First-principles data

NaTlS3 (Cm) was studied in r2SCAN+rVV10, where its bulk modulus B equals 24 GPa. Within r²SCAN, hexagonal MnCuGa intermetallic (P6_3/mmc) is found to have a bulk modulus B of 113 GPa. monoclinic Sc8C2N3 (C2/m) was studied in GGA-PBEsol, where its bulk modulus B equals 130 GPa. Within r2SCAN+U, CuZnW2O8 (P1) is found to have a bulk modulus B of 130 GPa. Within r²SCAN, rhombohedral RbGa7 intermetallic (R-3m) is found to have a bulk modulus B of 46 GPa. tetragonal LaOsSi3 (lanthanum osmium silicide) (I4mm) was studied in r²SCAN, where its bulk modulus B equals 123 GPa. Within r2SCAN+rVV10, monoclinic AgGe2Te3 (C2/m) is found to have a bulk modulus B of 35 GPa. Within r2SCAN+U, trigonal RbK2GdV2O8 (P-3m1) is found to have a bulk modulus B of 49 GPa.